Simulation summary

CdTe, hydrogen interstitial adjacent to a tellurium monovacancy, charge -1, C2v symmetry
functional: RPBE at r2SCAN's lattice
remark: the cell may be too small
average H–Cd bond length (2 bonds of the defect H, 64-site supercell, single k-point): 1.913 Å